Simulation summary

BaAg$_2$Sn$_2$ (I4/mmm), -1.5% biaxial strain parallel to (100) by GGA-PBEsol (remark: without LO-TO splitting) -> top optical phonon 168 cm⁻¹
RbLiZnF$_6$ (P312), lattice fixed to that of RbLiHgF$_6$ by HSE (remark: without LO-TO splitting) -> top optical phonon 447 cm⁻¹
Ga$_4$GeSb$_2$Se (I$\bar{4}$2m) by SevenNet-0 (machine-learned potential) (remark: without LO-TO splitting) -> top optical phonon 203 cm⁻¹
ordered Si$_{0.1}$Ge$_{0.9}$ (Cm) by MACE-MPA-0 (machine-learned potential) (remark: without LO-TO splitting) -> top optical phonon 345 cm⁻¹